C2H6/Si(100)-(2×1)-F (one F bonded to each dimer atom), adsorbed as the whole molecule, 0.85 per square nanometre
functional: r2SCAN+rVV10
remark: not checked against measurements
energy of adsorption, negative when adsorption is favorable: -0.19 eV

amorphous oxide with a metal composition of In:Ga:Zn = 10:1:1, O atom (bonded to 2 In and 2 Ga; 3.54 Å from the defect) at interstitial H (charge -1; as a hydroxyl; nearest metals In at 2.6 Å, In at 2.7 Å, In at 2.7 Å, In at 2.8 Å and In at 2.9 Å)
functional: HSE06 on r2SCAN geometries
remark: such values missed their lab check; a learned potential made the glass; it may ionize in a larger cell; metals trap two of the electrons, and in HSE06 such forms are almost never as stable as charge +1
¹⁷O quadrupole coupling C_Q (eQV_zz/h): 1.77 MHz